DFT results

| Crystal | Space group | Functional | Result |
|---|---|---|---|
| Ba2GeSi3O10 | P2_1 | r²SCAN | electrons per atom (filled shells, Ba 5p) 5.9; band centre from the valence band top (filled shells, Ba 5p) -9.85 eV; electrons per atom (filled shells, Ge 4s) 0.6; band centre from the valence band top (filled shells, Ge 4s) -7.81 eV; electrons per atom (filled shells, Ge 4p) 1.0; band centre from the valence band top (filled shells, Ge 4p) -4.40 eV |
| RbMnScSe3 | Cmcm | r2SCAN+rVV10 | mean electron effective mass 1.60 m_e |
| PdSeO4 | C2/c | r²SCAN | mean Bader charge (Pd) 1.05 e; mean Bader charge (Se) 2.90 e; mean Bader charge (O) -0.99 e |
| LaY4Sc | C2/m | r²SCAN | electrons outside the atoms per formula unit 0.17 |